{"compound": "P6222 TaGe2(0001) on P-4m2 InGaSb2(100) [zincblende (110)]", "method": "r²SCAN+rVV10", "shortest distance across the interface [Å]": 2.67, "interface dipole Δ [eV]": 0.11}